## orthorhombic RaVS3 in Cmc21, #36
r2SCAN results
electron density of states mass: 5.5 m_e
effective density of conduction states at 300 K: 3.3e+20 per cm³
distance to the next conduction band of its spin: 0.00 eV
distance to the conduction bottom of the other spin: 0.13 eV
hole mass: 4.4 m_e
hole density of states mass: 4.4 m_e

## monoclinic CrTa2O5N in Cm, #8
r2SCAN+U results
electron density of states mass: 1.5 m_e
effective density of conduction states at 300 K: 4.7e+19 per cm³
distance to the next conduction band of its spin: 0.17 eV
hole mass: 6.2 m_e
hole density of states mass: 6.5 m_e
effective density of valence states at 300 K: 4.2e+20 per cm³

## Ba3As2O6 in P-1
r2SCAN results
electron density of states mass: 3.8 m_e
effective density of conduction states at 300 K: 1.9e+20 per cm³
distance to the next conduction band: 0.08 eV
hole mass: 12 m_e
hole density of states mass: 7.1 m_e
effective density of valence states at 300 K: 4.8e+20 per cm³

## trigonal Ra3Gd2MoO9 in P-3m1, #164
r2SCAN results
electron density of states mass: 2.3 m_e
effective density of conduction states at 300 K: 8.5e+19 per cm³
distance to the next conduction band of its spin: 0.12 eV
distance to the conduction bottom of the other spin: 0.05 eV
hole mass: 1.4 m_e
hole density of states mass: 1.4 m_e

## monoclinic C10H12IN5O3 in P21, #4
r2SCAN+rVV10 results
electron density of states mass: 16 m_e
effective density of conduction states at 300 K: 1.5e+21 per cm³
distance to the next conduction band: 0.00 eV
hole mass: 5.5 m_e
hole density of states mass: 6.1 m_e
effective density of valence states at 300 K: 3.8e+20 per cm³

## tetragonal NaMnInF6 in P42nm, #102
r2SCAN+U results
electron density of states mass: 0.58 m_e
effective density of conduction states at 300 K: 1.1e+19 per cm³
distance to the next conduction band of its spin: 1.18 eV
hole mass: 30 m_e
hole density of states mass: 21 m_e
effective density of valence states at 300 K: 2.3e+21 per cm³

## marinite Li2Fe(SO4)2
r2SCAN+U results
electron density of states mass: 32 m_e
effective density of conduction states at 300 K: 4.6e+21 per cm³
distance to the next conduction band of its spin: 0.18 eV
hole density of states mass: 26 m_e
effective density of valence states at 300 K: 3.4e+21 per cm³
distance to the next valence band of its spin: 1.35 eV

## monoclinic SrPdF5 in C2/c, #15
r2SCAN results
electron density of states mass: 4.8 m_e
effective density of conduction states at 300 K: 2.6e+20 per cm³
distance to the next conduction band of its spin: 0.06 eV
hole mass: 0.93 m_e
hole density of states mass: 5.0 m_e
effective density of valence states at 300 K: 2.8e+20 per cm³

## trigonal Cm2O2(CN2) in P-3m1, #164
r2SCAN results
electron density of states mass: 1.2 m_e
effective density of conduction states at 300 K: 3.5e+19 per cm³
distance to the next conduction band of its spin: 0.13 eV
hole mass: 3.7 m_e
hole density of states mass: 6.4 m_e
effective density of valence states at 300 K: 4.1e+20 per cm³

## tetragonal YAgCr2O8 in I-4m2, #119
r2SCAN results
electron density of states mass: 1.6 m_e
effective density of conduction states at 300 K: 5e+19 per cm³
distance to the next conduction band: 0.15 eV
hole mass: 3.9 m_e
hole density of states mass: 3.2 m_e
effective density of valence states at 300 K: 1.4e+20 per cm³

## α-lead tetragermanate
r2SCAN results
electron density of states mass: 0.81 m_e
effective density of conduction states at 300 K: 1.8e+19 per cm³
distance to the next conduction band: 0.49 eV
hole mass: 8.0 m_e
hole density of states mass: 11 m_e
effective density of valence states at 300 K: 8.8e+20 per cm³

## monoclinic Ba2SiSe2S2 in P21/m, #11
r2SCAN+rVV10 results
electron density of states mass: 1.0 m_e
effective density of conduction states at 300 K: 2.5e+19 per cm³
distance to the next conduction band: 0.22 eV
hole mass: 0.63 m_e
hole density of states mass: 3.0 m_e
effective density of valence states at 300 K: 1.3e+20 per cm³